Task: estimate the WC result for an ultrathin sheet of S2SeTeZr2 (#6) (number of layers: 1) (remark: doubtful).
Answer: electronic density of states near the Fermi level (within about 0.2 eV) 0.137 states/eV per atom

Task: estimate the vdW-DF result for a hexagonal hafnium diboride(11-20) slab (7.8-Å-thick slab).
Answer: electronic density of states near the Fermi level (within about 0.2 eV) 0.451 states/eV per atom

Q: What does DFT-PBE give for the (010) surface of CrB-type YGe (Cmcm) (5.4 Å film)?
A: The electronic density of states near the Fermi level (within about 0.2 eV) is 1.001 states/eV per atom.

Task: estimate the DFT-PBEsol result for a (10-10) slab of GeMnPd (roughly 10 angstroms thick).
Answer: electronic density of states near the Fermi level (within about 0.2 eV) 0.459 states/eV per atom, spin polarization P close to the Fermi level -36.12 % and largest on-site spin moment 3.526 μ_B